Compound  Space group  Case  Theory  Remark  Result
Ga5Al2P4Sb3  R3m  +2.4% biaxial strain in the (10-10) plane, other dimensions held  DFT-PBEsol  -  energy relative to the unstrained cell 12.52 meV/atom; mean in-plane stress, positive in tension 3.417 GPa
tetragonal BaTiO3  P4mm  +2.4% uniaxial strain along [110]  rigid-ion Morse (force field)  doubtful  energy relative to the unstrained cell 5.027 meV/atom; uniaxial stress, positive in tension 5.156 GPa